First-principles data

* Sr3La4O9 (P-3m1, No. 164): r²SCAN crystal density 5.89 g cm⁻³, decomposition energy (negative if stable) 26 meV/atom, E_coh per atom 6.30 eV atom⁻¹
* BaZnSi (P63/mmc, No. 194): r²SCAN crystal density 4.75 g cm⁻³, decomposition energy (negative if stable) -30 meV/atom, E_coh per atom 3.19 eV atom⁻¹, DOS(EF) 0.21 per eV per atom
* ZrVGe (P4/nmm, No. 129): GGA-PBE crystal density 6.99 g cm⁻³, decomposition energy (negative if stable) -68 meV/atom, E_coh per atom 5.78 eV atom⁻¹, DOS(EF) 0.46 per eV per atom
* PbMg2SnO6 (R-3): r²SCAN+rVV10 crystal density 6.72 g cm⁻³, decomposition energy (negative if stable) 20 meV/atom, E_coh per atom 4.83 eV atom⁻¹
* Ba2MgGe2 (P4/mbm, No. 127): r²SCAN crystal density 4.73 g cm⁻³, decomposition energy (negative if stable) 196 meV/atom, E_coh per atom 3.19 eV atom⁻¹, DOS(EF) 0.65 per eV per atom
* KZr4Se5 (P63/mmc): r²SCAN crystal density 6.06 g cm⁻³, decomposition energy (negative if stable) 35 meV/atom, E_coh per atom 5.15 eV atom⁻¹, DOS(EF) 0.41 per eV per atom
* beta-lead(IV) oxide: r²SCAN crystal density 9.39 g cm⁻³, E_coh per atom 3.80 eV atom⁻¹, DOS(EF) 0.043 per eV per atom; vs observed: density = 9375 kg/m³ (tetragonal, 293 K), cohesive energy = 3.358 eV per atom (rutile)
* BaIr2Ga2 (P4/nmm, No. 129): GGA-PBE crystal density 10.69 g cm⁻³, decomposition energy (negative if stable) -11 meV/atom, E_coh per atom 4.81 eV atom⁻¹, DOS(EF) 0.51 per eV per atom
* potassium hexachlorostannate(IV) (R-3, No. 148): r²SCAN+rVV10 crystal density 2.81 g cm⁻³, E_coh per atom 3.26 eV atom⁻¹; vs observed: K2SnCl6 (cubic, Fm-3m): density = 2.71 g/cm³
* magnesium metal (P63/mmc, No. 194): r²SCAN crystal density 1.65 g cm⁻³, E_coh per atom 1.58 eV atom⁻¹, DOS(EF) 0.394 per eV per atom; vs observed: Mg (hcp, P63/mmc): cohesive energy = 1.52 eV per atom; Mg (phase not stated): density = 1.74 g/cm³ (hexagonal)
* Sr2ScSn2 (P4/mbm, No. 127): r²SCAN crystal density 4.70 g cm⁻³, decomposition energy (negative if stable) 105 meV/atom, E_coh per atom 3.49 eV atom⁻¹
* EuCuGa3 (I4mm): r²SCAN crystal density 7.53 g cm⁻³, decomposition energy (negative if stable) -22 meV/atom, E_coh per atom 3.41 eV atom⁻¹, DOS(EF) 0.52 per eV per atom
* α-moly disilicide (I4/mmm, No. 139): r²SCAN crystal density 6.30 g cm⁻³, decomposition energy (negative if stable) -147 meV/atom, E_coh per atom 5.45 eV atom⁻¹, DOS(EF) 0.07 per eV per atom; vs observed: density = 6260 kg/m³ (C11b)
* Sc2CBr2 (R-3m): r²SCAN+rVV10 crystal density 4.38 g cm⁻³, decomposition energy (negative if stable) -56 meV/atom, E_coh per atom 5.35 eV atom⁻¹
* KSc2F7 (Cmmm, No. 65): GGA-PBEsol crystal density 3.13 g cm⁻³
* NaLa (P4/nmm): r²SCAN crystal density 3.61 g cm⁻³, E_coh per atom 2.47 eV atom⁻¹
* orthorhombic ruthenium diboride: r²SCAN+rVV10 crystal density 7.61 g cm⁻³, decomposition energy (negative if stable) -14 meV/atom, E_coh per atom 6.74 eV atom⁻¹, DOS(EF) 0.18 per eV per atom; vs observed: density = 7.567 g/cm³ (X-ray)
* Ta3Sn (Pm-3n, No. 223): r²SCAN crystal density 14.82 g cm⁻³, decomposition energy (negative if stable) -42 meV/atom, E_coh per atom 6.87 eV atom⁻¹, DOS(EF) 1.21 per eV per atom
* W7Tc8 (Fm-3m): r²SCAN+rVV10 crystal density 14.27 g cm⁻³, decomposition energy (negative if stable) 768 meV/atom, E_coh per atom 6.70 eV atom⁻¹, DOS(EF) 0.77 per eV per atom
* Cu2Al (P-62m, No. 189): r²SCAN crystal density 6.86 g cm⁻³, decomposition energy (negative if stable) 66 meV/atom, E_coh per atom 3.96 eV atom⁻¹, DOS(EF) 0.21 per eV per atom
* BaMg2Pt (Cmcm): r²SCAN+rVV10 crystal density 6.00 g cm⁻³, decomposition energy (negative if stable) -19 meV/atom, E_coh per atom 3.59 eV atom⁻¹, DOS(EF) 0.55 per eV per atom
* LiEuF3 (Pm-3m, No. 221): r²SCAN crystal density 6.43 g cm⁻³, decomposition energy (negative if stable) 36 meV/atom, E_coh per atom 4.97 eV atom⁻¹
* BaRh2B2 (Fddd, No. 70): GGA-PBEsol crystal density 7.78 g cm⁻³, DOS(EF) 0.25 per eV per atom
* TlCu3Se2 (C2/m): r²SCAN crystal density 7.78 g cm⁻³, decomposition energy (negative if stable) 20 meV/atom, E_coh per atom 3.38 eV atom⁻¹